Compound & Symmetry & Case & Method & Computed VBM–CBM gap [eV] \\
\hline
Sr2AuN & R-3m & - & hybrid DFT (HSE06) & 1.2 \\
CsIF & I4/mmm & (101) surface, 8.5 Å film & DFT (PBEsol) & 1.9 \\